Simulation summary

## clean silver (111) surface, ordered monolayer of the phosphonic acid C2H7O3P (R-PO(OH)2 → RPO3H* + ½ H2, R = ethyl), molecular coverage 3.97 nm⁻², 2 per periodic cell
BEEF-vdW on rev-vdW-DF2 geometries results
remark: not checked against measurements
grafting energy per molecule from the vapour onto the ungrafted surface (favourable when negative): -0.87 eV
bare-substrate work function: 4.67 eV

## Si0.5Ge0.5(100)-2×1 with one H saturating the dangling bond of each dimer atom, etch step (*Ge)GeH3 + *Ge-H → *Ge + *Ge + GeH4(g) (GeH4 leaving, with a neighbour's H; once the site has reacted with 2 H2), supercell cross-section 1.22 nm²
r2SCAN+rVV10 results
remark: one random arrangement of the alloy
Ge-H distance at the transition state (a bond that the reaction forms): 1.62 Å
germanium–hydrogen separation in the transition state for the bond that breaks: 2.07 Å
TS bond distance of the Ge–Ge bond cleaved in the reaction: 3.18 Å

## wurtzite GaN (P63mc), Cd on Ga's site next to Mg on Ga's site, charge -1, spin 1/2, about Cs symmetry, nucleus: Ga with 4 N at 1.92 to 1.97 Å, 4.43 Å from the atom with the most spin, mean of 2 alike
DD-PBE0 on HSE06 geometries results
nuclear quadrupole coupling constant (NQCC) of gallium-69: -9.96 MHz
Voronoi spin population of the atom: 0.001 electrons

## reaction Cu(P(CH3)3)(acac)* + O* → Cu(P(CH3)3)* + CH3C(O)2CHC(CH3)O* on Cu(111), acac: acetylacetonate
harmonic transition-state theory on RPBE//rev-vdW-DF2 results
remark: the saddle is only one stage's, and another may be higher; DFT didn't follow the whole path
base-10 logarithm of the per-site forward rate constant in s⁻¹ at 200 °C and unit coverages: -0.7
base-10 logarithm of the per-site forward rate constant in s⁻¹ at 300 °C and unit coverages: 1.4
base-10 logarithm of the per-site forward rate constant in s⁻¹ at 400 °C and unit coverages: 2.8
log10 of the reverse rate constant in s⁻¹ at 300 °C, per site at unit coverages: 8.8

## the gas-phase ligand exchange RuOF4 + SiH2Cl2 → RuOClF3 + SiH2ClF
CCSD(T)//ωB97X-D3(BJ) results
remark: not checked against measurements
enthalpy change from reactants to products at 298 K: -93.5 kJ/mol

## alpha-quartz SiO2 (P3221), hafnium-for-silicon substitution adjacent to potassium at an interstitial site, charge +1, atom: K with 8 O at 2.42 to 2.98 Å and 3 Si at 2.96 to 3.09 Å, part of the defect
r2SCAN ΔSCF results
remark: such values missed their lab check, which had only other elements
ΔE_B(K 2p) relative to K_i (q = +1): -0.11 eV
initial-state contribution to the K 2p core-level shift relative to interstitial K in charge state +1: -0.10 eV
final-state component of the K 2p CLS (vs. K_i with q = +1): -0.01 eV

## amorphous indium-zinc oxide (5:1 In:Zn), O atom (bonded to 4 In at 2.09 to 2.49 Å) (the higher in coupling of 2 such), non-defective cell, melt-quench realization 3
HSE06 on r2SCAN geometries results
remark: such values missed their lab check; a learned potential made the glass
C_Q(¹⁷O): 1.71 MHz

## zinc-blende GaAs (F-43m), S on As's site next to interstitial H, net spin 0 μB at charge +2 and 1 μB at charge +1, in a metastable form at charge +2
HISS results
remark: one charge is never the lowest (negative U); the pair isn't bound at some charges; other motions may carry the capture; such barriers missed their lab check, and real ones can be far lower
Marcus activation energy for electron capture by the defect in charge state +2: 0.01 eV

## HfC (Fm-3m), W_i migration
HSE06 on r2SCAN geometries results
remark: not checked against measurements; a hybrid on so coarse a k-mesh is unreliable in a metal
activation energy for migration in three dimensions: 1.75 eV

## Al7BN8 (Cm), Er on B's site, an ordered alloy, with chemical potentials relative to the elements of 0 eV for Er and 0 eV for B
r2SCAN with HSE06 band edges results
remark: not converged with the cell's size; the guest's 4f shell is frozen; not checked against measurements
formation energy at the VBM for charge state 0: -2.31 eV
E_form (E_F at midgap): -2.31 eV

## gas-phase protolysis Ir(EtCp)(CO)2 + CH3OH → Ir(CH3O)(CO)2 + EtCpH, EtCpH: 1-ethylcyclopentadiene
ωB97X-D3(BJ) results
newly formed Ir–O bond distance in product 1: 1.88 Å
Ir–O Mayer bond order in the first product (new bond): 0.92
Hirshfeld stockholder charge on the first product's iridium atom: 0.15 e
r(H–C) for the bond formed in the second product: 1.11 Å
Mayer bond order (MBO) of the newly formed H–C bond in the second product: 0.92

## substitutional silicon (Si_Hf) near the interface in an amorphous HfO2-on-SiO2 stack, both layers amorphous, 0.3 Å into the amorphous HfO2 from interface 2, at a site bonded to 7 O, Fermi level at the VBM of amorphous HfO2, against Si and hcp Hf
DFT (r2SCAN) results
remark: one site in one model; not converged with the cell's size; not checked against measurements
defect formation energy in charge state +2: 2.73 eV
defect formation energy in charge state +1: 3.21 eV
defect formation energy in charge state 0: 3.12 eV
defect formation energy in charge state -1: 7.57 eV